| Crystal | Space group | Case | Theory | Remark | Adsorption energy of F by r2SCAN [eV] |
|---|---|---|---|---|---|
| L10 TiGa(110) | - | - | r²SCAN | - | -1.776 |
| Zr$_2$Fe$_3$Al(0001) | P6$_3$/mmc | - | r²SCAN | - | -1.852 |
| TaW$_4$ | R$\bar{3}$m | slab: large | r²SCAN | - | -1.641 |
| Ti8MnCu3 | P4/mmm | (001) surface | r²SCAN | - | -2.311 |
| PrPdAl | P$\bar{6}$2m | - | r²SCAN | −2.70 eV on another face | -2.501 |
| Hf$_2$Sb$_3$Te | Pnnm | slab: large | r²SCAN | - | -2.517 |
| In6Ni4Ho(110) | I-42m | - | r²SCAN | - | -1.844 |
| Zr$_2$Mo$_3$Co(10$\bar{1}$0) | P6$_3$/mmc | - | r²SCAN | - | -2.693 |
| Ti3SiO | Cmcm | (010) surface, slab: large | r²SCAN | - | -2.737 |
| MgZr$_2$In$_3$ | Cmmm | - | r²SCAN | −2.64 eV on another face | -2.167 |
| AcNb$_4$O$_6$(001) | P4/mmm | - | r²SCAN | - | -3.242 |
| ScHf$_2$N$_3$(10$\bar{1}$2) | P$\bar{3}$m1 | - | r²SCAN | - | -2.835 |
| rutile tungsten dioxide(110) | - | - | r²SCAN | - | -2.144 |
| Nb2SnC MAX phase | P63/mmc | (0001) surface, slab: large | r²SCAN | - | -2.352 |
| HfAuGa(11$\bar{2}$0) | P$\bar{6}$m2 | slab: large | r²SCAN | - | -2.252 |
| G-phase Ti$_6$Ni$_{16}$Si$_7$(111) | - | slab: large | r²SCAN | - | -3.076 |
| TaZnAl(100) | Amm2 | - | r²SCAN | - | -2.49 |
| Zr2TiN3 | P-3m1 | (10-12) surface | r²SCAN | - | -2.539 |
| Ta$_3$AlC$_2$ MAX phase(0001) | - | slab: large | r²SCAN | - | -2.416 |
| LaCu3 | Pnma | (010) surface, slab: large | r²SCAN | - | -2.401 |
| Ti2Ga3Al | Cmmm | (131) surface | r²SCAN | - | -1.733 |
| MgZr3C2 | P63/mmc | (0001) surface | r²SCAN | - | -3.278 |
| Nb$_4$InC$_2$As(0001) | P$\bar{6}$m2 | - | r²SCAN | - | -2.133 |
| TiGe(210) | Pnma | - | r²SCAN | - | -1.496 |